Na2AgAuTe2 (P-6m2), (11-20) surface, 7.0 Å film; r2SCAN meta-GGA; average nearest-neighbor distance: 2.779 Å; film thickness (nucleus to nucleus): 5.261 Å; smallest interatomic separation: 2.603 Å
InAl2 intermetallic (#164), (11-20) slab, 4.5 Å thick film; r2SCAN meta-GGA; average nearest-neighbor distance: 2.892 Å; film thickness (nucleus to nucleus): 3.614 Å; smallest interatomic separation: 2.724 Å
AgHg2InS4 (silver mercury indium sulfide) (#8), (010) slab, 6.2 Å thick film; r2SCAN meta-GGA; average nearest-neighbor distance: 2.395 Å; film thickness (nucleus to nucleus): 5.628 Å; smallest interatomic separation: 2.319 Å
Mg2AuGaSe4 (magnesium gold gallium selenide) (#121), (100) slab, 11.9 Å thick film; HSE06 hybrid DFT; average nearest-neighbor distance: 2.422 Å; film thickness (nucleus to nucleus): 12.41 Å; smallest interatomic separation: 2.308 Å
MgPdAuZn intermetallic, thin (110)-oriented layer, thickness ~13 Å, Cu replacing the outermost Au atoms; DFT (PBEsol); average nearest-neighbor distance: 2.623 Å; z_max − z_min of the atomic positions: 11.34 Å; first-neighbor distance from a substitutional site to the film's host atoms: 2.541 Å
CaY2Ru intermetallic (#123), (110) slab, 7.2 Å thick film; r2SCAN meta-GGA; average nearest-neighbor distance: 3.055 Å; film thickness (nucleus to nucleus): 5.574 Å; smallest interatomic separation: 2.749 Å
corundum-type V2O3 (R-3c), (10-11) surface, 7.9 Å film; r2SCAN meta-GGA (remark: doubtful); average nearest-neighbor distance: 1.866 Å; film thickness (nucleus to nucleus): 7.812 Å; smallest interatomic separation: 1.780 Å
Hf2Al intermetallic (#140), (100) slab, 6.8 Å thick film; r2SCAN meta-GGA; average nearest-neighbor distance: 2.726 Å; film thickness (nucleus to nucleus): 4.601 Å; smallest interatomic separation: 2.621 Å
ScPdAuZn intermetallic (#216), (110) slab, 11.3 Å thick film; r2SCAN meta-GGA; average nearest-neighbor distance: 2.717 Å; film thickness (nucleus to nucleus): 9.113 Å; smallest interatomic separation: 2.635 Å
beta-nickel diphosphate (110) surface, 9.9 Å thick film; HSE06 hybrid DFT (remark: not the ground state); average nearest-neighbor distance: 1.614 Å; film thickness (nucleus to nucleus): 9.011 Å; smallest interatomic separation: 1.512 Å
TaW intermetallic (#2), (010) slab, 10.5 Å thick film; r2SCAN meta-GGA; average nearest-neighbor distance: 2.663 Å; film thickness (nucleus to nucleus): 9.124 Å; smallest interatomic separation: 2.526 Å
PtZr2Si2Ge (100) surface (#31), 4.0 Å thick film; r2SCAN meta-GGA; average nearest-neighbor distance: 2.550 Å; film thickness (nucleus to nucleus): 2.563 Å; smallest interatomic separation: 2.401 Å
La2AsTe (110) surface (#123), 6.3 Å thick film; r2SCAN meta-GGA; average nearest-neighbor distance: 3.057 Å; film thickness (nucleus to nucleus): 3.821 Å; smallest interatomic separation: 2.922 Å
CuBi intermetallic (#51), 2D sheet, 1L; r2SCAN+D3(BJ); average nearest-neighbor distance: 2.634 Å; z_max − z_min of the atomic positions: 4.956 Å; lattice constant a: 4.195 Å; b-axis lattice constant: 5.147 Å
BaIr4Ge6 (barium iridium germanide) (#121), (001) slab, 13.4 Å thick film; r2SCAN meta-GGA; average nearest-neighbor distance: 2.498 Å; film thickness (nucleus to nucleus): 12.67 Å; smallest interatomic separation: 2.365 Å
PdGeSe4 (#10), 2D sheet, 1L; rVV10; average nearest-neighbor distance: 2.557 Å; z_max − z_min of the atomic positions: 2.973 Å; lattice constant a: 3.697 Å; b-axis lattice constant: 6.390 Å